DFT results

A N dopant on an O site next to an O vacancy in argutite (GeO2) (charge 0, spin 1/2, about C2v symmetry, nucleus: Ge with 6 O at 1.87 to 1.92 Å, 5.33 Å from the atom with the most spin, mean of 4 alike) was studied in DD-PBE0 on HSE06 geometries (remark: this charge is never the stable one), where its ⁷³Ge NQCC (eQV_zz/h) equals 18.9 MHz and its integrated spin magnetization in the atom's Voronoi volume equals 0.003 electrons.